formula & space group & theory & cohesive energy by diffusion Monte Carlo [eV per atom] & experiment \\
\hline
BaAlSiH & P3m1 & diffusion Monte Carlo on cohesion (with LDA's fixed nodes) & 3.59 & - \\
SrI$_2$ & Pnma & diffusion Monte Carlo on cohesion (with LDA's fixed nodes) & 3.47 & SrI2 (Pbca): cohesive energy 3.241 eV per atom \\
Be3N2 & Ia-3 & diffusion Monte Carlo on cohesion (with LDA's fixed nodes) & 5.15 & - \\
BeAl2O4 & Pnma & diffusion Monte Carlo on cohesion (with LDA's fixed nodes) & 6.36 & - \\
CaCN2 & R-3m & diffusion Monte Carlo on cohesion (with LDA's fixed nodes) & 5.73 & - \\
Cs2LiScBr6 & Fm-3m & diffusion Monte Carlo on cohesion (with LDA's fixed nodes) & 3.57 & - \\
NaH2SeI & Pmma & diffusion Monte Carlo on cohesion (with LDA's fixed nodes) & 2.54 & - \\
ClOF3 & Cm & diffusion Monte Carlo on cohesion (with LDA's fixed nodes) & 1.54 & - \\
As2Se3 & P-3m1 & diffusion Monte Carlo on cohesion (with LDA's fixed nodes) & 2.70 & As2Se3 (phase not stated): cohesive energy 2.93 eV per atom (heats of formation) \\
ClO2F & P212121 & diffusion Monte Carlo on cohesion (with LDA's fixed nodes) & 1.99 & - \\
ClF5 & Pnma & diffusion Monte Carlo on cohesion (with LDA's fixed nodes) & 1.34 & - \\
Ruddlesden-Popper Ba2ZrO4 & I4/mmm & diffusion Monte Carlo on cohesion (with LDA's fixed nodes) & 6.41 & - \\
Ca$_4$SbPO & I4mm & diffusion Monte Carlo on cohesion (with LDA's fixed nodes) & 4.13 & - \\
Sc$_2$Se$_3$ & Fddd & diffusion Monte Carlo on cohesion (with LDA's fixed nodes) & 4.96 & cohesive energy 4.91 eV per atom (heats of formation) \\
LaBr$_2$F & P6$_3$/mmc & diffusion Monte Carlo on cohesion (with LDA's fixed nodes) & 5.17 & - \\
tetragonal CsPb$_2$Br$_5$ & I4/mcm & diffusion Monte Carlo on cohesion (with LDA's fixed nodes) & 3.05 & - \\
Cs$_2$SbBr$_5$ & I4mm & diffusion Monte Carlo on cohesion (with LDA's fixed nodes) & 2.80 & - \\
anti-Ruddlesden-Popper Ca$_4$Sb$_2$O & I4/mmm & diffusion Monte Carlo on cohesion (with LDA's fixed nodes) & 4.00 & - \\
Be$_4$SiN$_4$ & Pmm2 & diffusion Monte Carlo on cohesion (with LDA's fixed nodes) & 5.41 & - \\
antiperovskite Ca$_3$SbN & - & diffusion Monte Carlo on cohesion (with LDA's fixed nodes) & 3.83 & - \\
LiBeAs & P4/nmm & diffusion Monte Carlo on cohesion (with LDA's fixed nodes) & 3.17 & - \\
KClO$_4$ & Pnma & diffusion Monte Carlo on cohesion (with LDA's fixed nodes) & 2.81 & - \\
NaSbSe$_2$ & P4$_1$2$_1$2 & diffusion Monte Carlo on cohesion (with LDA's fixed nodes) & 2.92 & - \\
LiScO2 & I41/amd & diffusion Monte Carlo on cohesion (with LDA's fixed nodes) & 6.03 & - \\
(H$_3$O)F & Pnma & diffusion Monte Carlo on cohesion (with LDA's fixed nodes) & 3.48 & - \\
B$_3$O$_4$F & Cmc2$_1$ & diffusion Monte Carlo on cohesion (with LDA's fixed nodes) & 6.42 & - \\
CuPN$_2$ & I-42d & diffusion Monte Carlo on cohesion (with LDA's fixed nodes) & 4.22 & - \\
F$_7$K$_2$Mg$_2$Rb & #139 & diffusion Monte Carlo on cohesion (with LDA's fixed nodes) & 4.47 & - \\
Se$_2$S & C2 & diffusion Monte Carlo on cohesion (with LDA's fixed nodes) & 2.52 & - \\
Rb$_2$LiScCl$_6$ & Fm-3m & diffusion Monte Carlo on cohesion (with LDA's fixed nodes) & 3.84 & - \\
vacancy-ordered double perovskite Rb2TeCl6 & Fm-3m & diffusion Monte Carlo on cohesion (with LDA's fixed nodes) & 2.76 & - \\
double perovskite Ca$_3$TeO$_6$ & - & diffusion Monte Carlo on cohesion (with LDA's fixed nodes) & 4.94 & - \\